Q: What does r2SCAN on r2SCAN+rVV10 geometries give for an S atom (in F2S, which has no bond to the surface; bonded to 2 F; accepting an H bond from O) of reacted SF4 (split into F2S (with no bond to the surface) and 2 × F (on Si)) on Si(100)-(2×1):H,OH with one of each on every dimer and all OH along the same edge of the row (coverage 0.85 × 10¹⁴ cm⁻²) (remark: the surface is metastable, as it has a lower form; other products may be lower; less sure, as electrons probably drifted into a level that the hole pulls down; a charge-transfer final state, so the main line may lie higher)?
A: The Bader charge on S in the core-hole state, including the charge of the hole is 1.16 e and the extra electrons in the adsorbate's Bader volumes with the core hole relative to the ground state (overestimate of charge transfer) is 0.65.

Q: What does r²SCAN give for the V_Rh–S complex in rhodium aluminide (RhAl) [Pm-3m, cubic] (S adjacent to 8 Al and 5 Rh)?
A: The S Bader charge is -1.59 e and the S Bader volume is 18.9 Å3.

Q: What does r²SCAN give for N on P's site next to S on P's site in zinc-blende GaP [F-43m] (charge +1, atom: S with 4 Ga at 2.43 to 2.52 Å, part of the defect)?
A: The ground-state Bader charge of S is -0.88 e.

Task: estimate the r²SCAN result for S migration by the interstitial mechanism in Ru [P63/mmc] (at the highest saddle for diffusion in three dimensions, S next to 3 Ru).
Answer: S Bader charge -0.39 e and S Bader volume 10.6 Å3

Task: estimate the r2SCAN on r2SCAN+rVV10 geometries result for an S atom (in SH; bonded to H, and to 3 La of the surface) of reacted H2S (split into SH (on La) and H (on O)) on bare hexagonal La2O3(0001) (coverage 0.83 per nm²) (remark: other products may be lower; a little less sure, as it converged slowly).
Answer: Bader charge on S in the core-hole state, including the charge of the hole -0.39 e and extra electrons in the adsorbate's Bader volumes with the core hole relative to the ground state (overestimate of charge transfer) 0.25

Task: estimate the r²SCAN result for the bound vacancy–sulfur pair in titanium (Ti) [P6_3/mmc, hexagonal] (nearest neighbors of S: 10 Ti).
Answer: S Bader charge -1.71 e and S Bader volume 20.7 Å3